Computed values

compound; space group; method; transverse sound velocity vt of the polycrystalline aggregate [km s⁻¹]; ΘD (elastic) [K]
Ir3 Li3 Si1 Sn2 Ti3; Imm2; GGA-PBEsol; 2.925; 398.3
Al2 In1 N1 P2; I-4m2; LDA; 3.483; 447.5
Br1 C1 I1 P2 Sr2; Cm; GGA-PBEsol; 1.203; 129.9
Au8 Sc1 Ta1; P4/m; PET-MAD-S 1.6 (machine-learned potential); 1.428; 184.6